the reactant complex of the gas-phase oxidative addition Ru(cymene) + Si2H6 → Ru(cymene)(SiH3)2, triplet; cymene: p-cymene / ωB97M-V//ωB97X-D3(BJ) (ωB97X-V for some structures) (remark: not checked against measurements) / H − H(separated reactants) at 298 K -16.5 kJ/mol
ferroelectric orthorhombic hafnium oxide, Al-for-Hf substitution, spin magnetic moments of 1 and 0 μB in charge states 0 and -1, respectively / HSE06 (remark: the same atoms are lower as another defect; from an extrapolated curve; such values missed their lab check) / relaxation energy in charge state 0, from the equilibrium geometry of charge state -1 1.26 eV / Huang-Rhys parameter for charge state 0, from the relaxed geometry of charge state -1 40